Simulation summary

PBEsol run on Ni5Ag in P4/mmm finished: elastic constant C13 = 166.9 GPa, elastic constant C33 = 244.1 GPa, elastic constant C44 = 110.1 GPa, largest spin moment on one atom = 0.686 μB, Poisson's ratio (Hill average) = 0.320, longitudinal speed of sound in a polycrystal = 5.620 km/s